GeSi4 (R-3m, No. 166), +1.5% strain applied along the [1-100] axis; GFN1-xTB (tight binding); volume 23 Å^3/atom
SnGeBi4S8 (C2/m, No. 12); LDA (remark: doubtful: the gap is so narrow that the bands may be inverted); harmonic mean of the directional hole effective masses 0.148 m₀
TiBiAl2O6 (R3); revPBE; magnetic moment per atom 0.1 μB per atom
gamma-Ba4Ta2O9 (P63/m, No. 176), -2.4% (0001) biaxial strain; PET-OMAD-S (machine-learned potential) (remark: without LO-TO splitting); top zone-centre optical mode 801 cm^-1